Calculated properties

Ti₂PtZn₂ (I4/mmm) by DFT (r2SCAN) -> 3d-projected electron count per Ti site in the occupied bands 3.0, centre of gravity of the occupied Ti 3d states with respect to the Fermi energy -1.81 eV, 5d-projected electron count per Pt site in the occupied bands 8.9, centre of gravity of the occupied Pt 5d states with respect to the Fermi energy -4.17 eV, 3d-projected electron count per Zn site in the occupied bands 10, centre of gravity of the occupied Zn 3d states with respect to the Fermi energy -7.55 eV
Ba3Pd2P2 (Immm) by r2SCAN+rVV10 -> nearest-neighbour Pd–P distance 2.44 Å, nearest-neighbour Ba–Pd distance 3.05 Å, nearest-neighbour Ba–P distance 3.35 Å
Li₂ZnSnO₄ (Pc) by r2SCAN shifted to the HSE06 gap -> refractive index at 589 nm normal to the ab plane 1.84, refractive index along the b axis at 589 nm 1.87, na(589 nm) 1.87
AgBi₂PuO₈ (C2/m) by DFT (r2SCAN) -> net spin moment 0.00 μ_B/atom
ZnNb₄Te₈ (F-43m) by r2SCAN+rVV10 -> linear pressure coefficient of Eg -43.4 meV/GPa, calculated dE_g/d ln V 2.54 eV, fractional change in magnetic moment per fractional change in volume 5.59, bulk modulus 58.5 GPa
Ca₂CoIr₃ (R-3m) by DFT (r2SCAN) -> average Bader charge of Ca 1.35 e, average Bader charge of Co 0.09 e, average Bader charge of Ir -0.93 e
AcIrBeN (P4/nmm) by DFT (r2SCAN) -> nearest-neighbour Be–N distance 1.63 Å, nearest-neighbour Ir–Be distance 2.37 Å, nearest-neighbour Ac–N distance 2.62 Å
Ba₃Zn₃Si₂ (Cmcm) by DFT (r2SCAN) -> density of electronic states at εF 0.52 per eV per atom
BaCuGaF6 (C2) by DFT (r2SCAN) -> average Bader charge of Ba 1.77 e, average Bader charge of Cu 0.80 e, average Bader charge of Ga 2.19 e, average Bader charge of F -0.79 e
C₁₅H₁₁AsOS₂ (Cc) by r2SCAN+rVV10 -> average volume per atom 11.5 Å³ per atom
Y2ZnGa3 (P3m1) by DFT (r2SCAN) -> average volume per atom 20.1 Å³ per atom
PdSnS₄ (P2/m) by r2SCAN+rVV10 -> mean energy of the filled sulfur 3p states measured from the valence band edge -2.90 eV